DFT results

| crystal | symmetry | system | functional | result |
|---|---|---|---|---|
| tetragonal Zr5TaSi4 | P4/m | (1 1 1) surface plane | r²SCAN+rVV10 | vacuum work function 4.16 eV |
| orthorhombic Ru2Si3 | - | Fe_i | the study of a defect (r²SCAN, against HSE06's band edges) | formation energy of the defect with the Fermi level at mid-gap, under growth conditions that favour it 1.56 eV; interstitial formation energy at mid-gap (elemental reference) 1.43 eV |
| rhombohedral CaZr4Se8 | R-3m | - | r2SCAN | K0 39 GPa |
| HgCd4Ga2Se8 | I-4m2 | - | r2SCAN | electronic part of the relative permittivity at the r²SCAN level 7.06 |
| tetragonal Zr4PdCd | P4/mmm | (1 0 2) surface plane | r2SCAN | surface energy γ 1.72 J/m² |
| tetragonal BeZnSi2P4 | I-4 | V_Zn^{0}, under zinc-rich conditions | r2SCAN | energy of formation 3.72 eV |
| rhombohedral MnFe6Co | R-3m | - | r2SCAN | formation enthalpy -0.01 eV per atom |
| monoclinic Sr4LaFe4CrO15 | Cm | - | r2SCAN | maximum local moment m_max 3.30 μB; Js 0.56 T; spin polarization ratio at the Fermi energy (absolute value) 11 %; energy by which FM order is favored over the best competing order -69 meV per magnetic atom |